Formula & Symmetry & System & Theory & Remark & Result \\
\hline
α-cristobalite SiO2(101) with 4.9 single silanols per nm² & - & O atom (in C9H17N2O3Zr; bonded to 2 O) of the adsorbed product of the step O-Zr(C5H5)(NMe2)2* + O3 → O-Zr(NMe2)2(C5H5O3)* (earlier: ZrCp(NMe2)3 binds at O-H and loses NMe2 as HNMe2), coverage 0.61 per nm² & r²SCAN on r²SCAN+rVV10 geometries & the product may have lower forms & Bader charge on O in the ground state -0.05 e \\
bare hexagonal La2O3(0001) & - & surface O atom (bonded to 4 La; 0.9 Å below the adsorbate-free surface's top heavy atom) beside reacted HCl (split into Cl (on La) and H (on O)), coverage 0.83 per nm² & r²SCAN on r²SCAN+rVV10 geometries & other products may be lower; a little less sure, as it converged slowly & Bader charge on core-ionised O, counting the hole's positive charge -0.85 e \\
monoclinic zirconia & P21/c, monoclinic & Ge-Sr pair (Ge_{Zr}–Sr_{Zr}), charge -2 & r2SCAN & - & Bader partial charge q on one oxygen atom lying 4.4 Å from the defect center -1.36 e \\
hydroxylated α-Al2O3(0001) (15.3 bridging OH/nm²) & - & O atom (in C3NiO3; bonded to C; one of 3 alike) of the adsorbed product of the step Ni(CO)4 → Ni(CO)3* + CO, coverage 0.73 per nm² & r²SCAN on r²SCAN+rVV10 geometries & the product may have lower forms; less sure, as electrons probably drifted into a level that the hole pulls down & Bader charge on core-ionised O, counting the hole's positive charge -0.69 e; ΔN_Bader of the adsorbate (core-hole state minus ground state, overestimates charge transfer) 0.18 \\
monoclinic hafnium oxide & P21/c, monoclinic & Mg-Ti pair (Mg_{Hf}–Ti_{Hf}), charge -2 & r2SCAN & - & Bader partial charge q on one oxygen atom lying 3.0 Å from the defect center -1.33 e; Bader partial charge q on one oxygen atom lying 3.2 Å from the defect center -1.33 e; Bader partial charge q on one oxygen atom lying 3.6 Å from the defect center -1.33 e; Bader partial charge q on one oxygen atom lying 3.9 Å from the defect center -1.35 e; q_Bader(O) averaged over 2 atoms 4.1 Å from the defect center -1.36 e \\